Calculations on Na6AgBr8 (Fm-3m) with r2SCAN+rVV10 yield an average volume per atom of 26.7 Å^3/atom.
With r2SCAN, we obtain for tetragonal Sr3AlHO4 (No. 140) a valence-band hole effective mass within the ab plane of 2.6 m_e and a m_h* along c of 2.1 m_e.
With r2SCAN+U+rVV10, we obtain for CsHg2TiI8 (P-1) an electric field gradient V_zz at Cs of -6.71 ×10²¹ V/m², a Cs quadrupolar asymmetry parameter η_Q of 0.40, a Cs quadrupolar coupling magnitude of 0.556 MHz, a highest Cs NQR frequency of 0.117 MHz, an electric field gradient V_zz at Ti of 3.77 ×10²¹ V/m² and a Ti quadrupolar asymmetry parameter η_Q of 0.10.
Calculations on monoclinic LaFeC2 (No. 9) with r2SCAN yield an elastic constant C11 of 243 GPa, an elastic constant C12 of 83.7 GPa, an elastic constant C13 of 66.5 GPa, an elastic constant C22 of 243 GPa, an elastic constant C23 of 68.9 GPa and an elastic constant C33 of 312 GPa.